First-principles data

crystal & symmetry & theory & theoretical blueshift of the absorption onset from the bandgap [eV] & direct absorption onset at α = 10 μm⁻¹ [eV] & ideal solar cell efficiency for a 0.5 μm thick absorber with direct absorption only [%] \\
\hline
francium copper chloride (FrCu₂Cl₆) & C2/m, monoclinic & r2SCAN+rVV10 shifted to the HSE06 gap & 0.04 & 0.70 & 18.4 \\